With DFT-r2SCAN, we obtain for the Ba6Mg7F26(001) surface (Immm, No. 71) (top layer Mg, then 4 F and 3 Ba) a γ_surf of 0.69 J/m^2.
Calculations on a random alloy of Fe0.75Co0.25Sn2 (I4/mcm) with DFT-r2SCAN yield a mean nearest-neighbour Fe–Fe distance of 2.64 Å, a mean nearest-neighbour Fe–Co distance of 2.69 Å, a mean nearest-neighbour Fe–Sn distance of 2.80 Å, a mean nearest-neighbour Co–Co distance of 2.77 Å and a mean nearest-neighbour Co–Sn distance of 2.76 Å.
With DFT-r2SCAN, we obtain for the Sr2Pt4Al3Sn(100) surface (P-4m2, No. 115) (top layer SrPt2AlSn, then SrPt2Al2 and, on the other side, top layer SrPt2Al2, then SrPt2AlSn) an average surface energy of 1.03 J/m^2 and a mean tensile surface stress τ (in-plane average) of 1.2 N/m.
With DFT-HSE06, we obtain for a N–P defect pair (N(i)–P(N)) in wurtzite GaN (P6_3mc, No. 186) (remark: shallow levels aren't counted) a most negative thermodynamically stable charge state of -1 e.